First-principles data

Q: What does HSE06@PBE give for trigonal ordered Mg0.5Cd0.5Se (space group P3m1)?
A: The computed bandgap is 2.11 eV.

Q: What does HSE06@PBE give for orthorhombic GaAl2BN4 (space group Pmm2)?
A: The computed bandgap is 3.07 eV.